{"compound": "a-Si3N4 surface model with 4.3 NH2 sites and 4.3 NH sites per nm²", "system": "etch step (*N)2SiF2 + HCl(g) → (*N)SiClF2 + *NH (HCl breaking the Si-N back bond; once the site has reacted with 1 HF), site: Si, initial bonds: F 1.59 Å, F 1.61 Å, N 1.73 Å, N 1.75 Å, bond broken: 1.73 Å, cell area: 1.16 nm²", "method": "r2SCAN+rVV10", "remark": "not checked against measurements; one patch of a glass that a learned potential made; one site of one small amorphous model; the surface is metastable, as it has a lower form", "adsorption energy E_ads before reaction (negative = exothermic) [eV]": -0.39}
{"compound": "reaction [CH3][N]1[SiH]2[N]([CH3])[C]12[CH3]* → cyclo[C(CH3)(NCH3)N(CH3)SiH]* on Ir(111)", "method": "harmonic transition-state theory on RPBE//rev-vdW-DF2", "remark": "a pose with a barely broken bond is lower; it probably has a faster way to split; further bonds break past the saddle", "lg(k_fwd/s⁻¹) at 200 °C": 8.7, "lg(k_fwd/s⁻¹) at 300 °C": 9.5, "lg(k_fwd/s⁻¹) at 400 °C": 10.0}